## (111) surface of silicon with every outermost atom terminated by a single hydrogen atom, etch step (*Si)3Si• + CH3Cl(g) → (*Si)3SiCl + CH3(g) (the dangling bond taking Cl from CH3Cl), lateral cell size: 1.15 nm²
r2SCAN+rVV10 results
remark: its k-points omit Γ, so the gap may be too wide
lowest unoccupied orbital energy ε_LUMO of the slab relative to E_vac (post-step, any volatile product removed): -3.83 eV